First-principles data

Calculations on tris(tert-butoxy)(hydroxy)silane adsorbed on a full inhibitor layer of (dimethylamino)trimethylsilane (bound by SiMe3(NMe2) + H* → SiC3H9* + C2H7N; 2.8 per nm²) on a-SiO2 (4.1 OH/nm²) (1.45 nm² supercell, gas pressure 10 Pa) with transition-state theory on rev-vdW-DF2//r2SCAN+rVV10 (remark: not checked against measurements; one patch of a glass that a learned potential made; the slab has a lower form; with estimated vibrations) yield a log10 of the equilibrium fractional coverage by the intact molecule, ignoring reactions (250 °C) of -10.1.